Simulation summary

Calculations on MoO(HCl)(NH2)_ads → MoO(NH2)_ads + HCl_ads on Mo2N(001) (β phase, Mo/N surface termination) with r2SCAN+rVV10//rev-vdW-DF2 (remark: this method puts whole depositions too far uphill) yield a ΔrE for separately adsorbed species of -0.89 eV.
With optB88-vdW//rev-vdW-DF2, we obtain for HCHO(ads) → HCO(ads) + H(ads) on hexagonal MoSi2(10-11) (Si termination) (remark: not checked against measurements) a ΔrE for separately adsorbed species of 0.06 eV.
Calculations on the reaction O-H* + Zr(NEtMe)4 → O-Zr(NEtMe)3* + HNEtMe (first ligand exchange) on hydroxylated (101) surface of α-cristobalite SiO2, 4.9 OH nm⁻², all single silanols (A = 1.63 nm² per surface cell) with r2SCAN+rVV10 (remark: not checked against measurements; other bonds change too) yield a reaction energy ΔE, separated reactants → separated products of -2.84 eV, an E(adsorbed products) − E(separated reactants), before desorption of -3.15 eV and a product desorption energy of 0.31 eV.
With RPBE//rev-vdW-DF2, we obtain for the reaction HI* + Cl* → HCl* + I* on Ru(0001) precovered with 7.9 Cl per nm² (1.02 nm² cell) (remark: not checked against measurements; an adsorbed state may be short-lived) a ΔrE for separately adsorbed species of -0.34 eV.
Calculations on the reaction Hf(OiPr)4 → Hf(OiPr)3* + OiPr* (Hf(OiPr)4 = tetraisopropoxohafnium) on bare W(110) surface (A = 1.48 nm² per cell) with RPBE//r2SCAN+rVV10 (remark: not checked against measurements) yield a reaction energy with the products still adsorbed and the surface annealed, referenced to the separated reactants of 0.15 eV.
Calculations on the reaction SiH2CH3* → SiH(CH3)* + H* (decomposition of an adsorbed fragment; the group's H moves to a surface Si atom that is bonded to its site, and its Si atom bonds to a surface Si atom that is bonded to its site) at neighbouring atoms of two dimers in one row (Si-SiH2CH3 and Si-H) on otherwise clean Si(001)-2×1 (2.36 nm² cell) with r2SCAN+rVV10 (remark: not checked against measurements; a bare dimer is flat rather than buckled in some state; a structure isn't fully relaxed; its electronic state is in doubt) yield a ΔEr to the product at the lowest-energy site found of -0.90 eV.
Calculations on Mo3Si(110), Si-terminated: cyclo[CCCHCHCHCH]* → CCHCHCHCHC* with r2SCAN+rVV10//rev-vdW-DF2 (remark: not checked against measurements) yield a ΔrE for separately adsorbed species of 0.36 eV.
Calculations on the reaction Ir(cyclo[CCHCHCHCH])(C2H4)2* → Ir(C2H4)2* + cyclo[CCHCHCHCH]* on Si-terminated IrSi(011) (axes b < a < c) with optB88-vdW//rev-vdW-DF2 (remark: this method puts whole depositions too far uphill) yield a ΔrE for separately adsorbed species of -0.04 eV.
Calculations on MoOCl4* dissociation to MoOCl3* + Cl* at the (110) surface of molybdenum with RPBE//rev-vdW-DF2 (remark: this method puts whole depositions too far uphill) yield a ΔrE for separately adsorbed species of -0.89 eV.
Calculations on CH2CH* dissociation to CH2C* + H* at the (111) surface of platinum with r2SCAN+rVV10//rev-vdW-DF2 (remark: not checked against measurements) yield a ΔrE for separately adsorbed species of -0.42 eV.
Calculations on RhF5* dissociation to RhF4* + F* at the (111) surface of rhodium with RPBE//rev-vdW-DF2 (remark: this method puts whole depositions too far uphill) yield a ΔrE for separately adsorbed species of -0.53 eV.
With r2SCAN+rVV10//rev-vdW-DF2, we obtain for the surface step AlH3(N(CH3)3)* → AlH2(N(CH3)3)* + H* on the Ir(111) surface (remark: this method puts whole depositions too far uphill) a ΔrE for separately adsorbed species of -0.05 eV.